## layered hexagonal (held flat) GaN with Y on 8.33% of the cation sites, clamped to the wurtzite phase's (0001) plane at 0% biaxial strain, one quasi-random Ga44Y4N48 cell
LDA results
remark: the same calculation in HSE06 missed its lab check
computed energy gap (counting any defect levels): 2.05 eV

## polar Pca2₁ ZrO₂ containing Ni on 3.12% of cation sites together with compensating O-site vacancies on 1.56% of O sites, 0 GPa, Zr₃₁NiO₆₃ quasirandom supercell, single configuration
HSE06 results
remark: not checked against measurements
computed energy gap (counting any defect levels): 4.55 eV